First-principles data

Within r²SCAN+rVV10, a surface O atom (bonded to 2 Si, and to Hf of the adsorbate; 2.4 Å below the adsorbate-free surface's top heavy atom) beside reacted Hf(OMe)4 (split into C3H9HfO3 (on O and Si) and CH3O (on Si)) on dried amorphous SiO2, with strained, exposed Si and 1.4 free OH per nm² (coverage 0.69 per nm²) (remark: one small patch, and a learned potential made the glass; the surface is metastable, as it has a lower form; other products may be lower) is found to have a minimum bond distance r_min(O–Si) of 1.66 angstrom, a largest bonded O–Si distance of 1.67 angstrom and an oxygen–hafnium bond distance to the adsorbate of 2.67 angstrom.